According to rev-vdW-DF2, Al(dmap)Cl2 adsorbed on Al/Cu-terminated η2-CuAl(001) (axes b < c < a) (dmap: 1-dimethylamino-2-propoxide) (remark: this method missed its lab check on binding energies) has a harmonic free energy of adsorption at 10 Pa (200 °C) of -0.55 eV, a harmonic free energy of adsorption at 10 Pa (300 °C) of -0.26 eV and a harmonic free energy of adsorption at 10 Pa (400 °C) of 0.03 eV. According to RPBE//rev-vdW-DF2, CH2CHCCH adsorbed on Al-terminated Ni2Al3(10-11) (remark: the same calculation in rev-vdW-DF2 missed its lab check on binding energies) has a harmonic free energy of adsorption at 10 Pa (200 °C) of -1.20 eV, a harmonic free energy of adsorption at 10 Pa (300 °C) of -0.90 eV and a harmonic free energy of adsorption at 10 Pa (400 °C) of -0.59 eV. At the r²SCAN+rVV10//rev-vdW-DF2 level, C2H6 on the (101) face of Al/Cu-terminated θ-CuAl2 (remark: the same calculation in rev-vdW-DF2 missed its lab check on binding energies) shows a harmonic free energy of adsorption at 10 Pa (200 °C) of 0.73 eV, a harmonic free energy of adsorption at 10 Pa (300 °C) of 0.91 eV and a harmonic free energy of adsorption at 10 Pa (400 °C) of 1.08 eV. At the rev-vdW-DF2 level, the cyclo[CH2CH2CH2CH2CH2CH2] surface species on platinum (111) (remark: this method missed its lab check on binding energies) shows a harmonic free energy of adsorption at 10 Pa (200 °C) of 0.32 eV, a harmonic free energy of adsorption at 10 Pa (300 °C) of 0.55 eV and a harmonic free energy of adsorption at 10 Pa (400 °C) of 0.78 eV. According to optB88-vdW//rev-vdW-DF2, SiBr3N(CH3)2 on the Mo/Si-terminated (110) surface of tetragonal MoSi2 (remark: the same calculation in rev-vdW-DF2 missed its lab check on binding energies; an adsorbate has partly split) has a harmonic free energy of adsorption at 10 Pa (200 °C) of -0.97 eV, a harmonic free energy of adsorption at 10 Pa (300 °C) of -0.70 eV and a harmonic free energy of adsorption at 10 Pa (400 °C) of -0.43 eV. According to rev-vdW-DF2, the C5H6 adsorbate on the aluminum-terminated NiAl (100) surface (remark: this method missed its lab check on binding energies) has a harmonic free energy of adsorption at 10 Pa (200 °C) of -1.30 eV, a harmonic free energy of adsorption at 10 Pa (300 °C) of -1.00 eV and a harmonic free energy of adsorption at 10 Pa (400 °C) of -0.71 eV. According to r²SCAN+rVV10//rev-vdW-DF2, cyclo[C(CH3)CH2CH2CH2CH] ring on Al-terminated D0₂₃-structured ZrAl3(110) (remark: the same calculation in rev-vdW-DF2 missed its lab check on binding energies) has a harmonic free energy of adsorption at 10 Pa (200 °C) of 0.50 eV, a harmonic free energy of adsorption at 10 Pa (300 °C) of 0.78 eV and a harmonic free energy of adsorption at 10 Pa (400 °C) of 1.05 eV.